DFT results

* uncovered (0001) face of cobalt, surface Co atom (bonded to H and 9 Co; level with the adsorbate-free surface's top heavy atom; one of 2 alike) beside the adsorbed product of the step B2H6 → H* + B2H5* (B2H6 dissociates at its B-H bond), adsorbed at a surface density of 1.19 × 10¹⁴ per cm²: r2SCAN ΔSCF on r2SCAN+rVV10 geometries (remark: its lab check passed, but had no case like this; its calibration, in a metal, may not carry over; the product may have lower forms; about the mean of a spin-split line) Co 2p3/2 BE (vs. EF, one-point calibration to experiment) 778.37 eV